Calculated properties

Sn2S3Te [P3m1], neutral Sn interstitial, 24-atom cell
functional: PBEsol
density of states within about 0.4 eV of the Fermi level: 0.342 states/eV per atom

Co1 Fe12 Ni3 [Pm3̄m, no. 221]
functional: HSE06
density of states within about 0.4 eV of the Fermi level: 0.155 states/eV per atom
spin polarisation near the Fermi level: 49.86 %
largest spin moment on one atom: 3.199 μB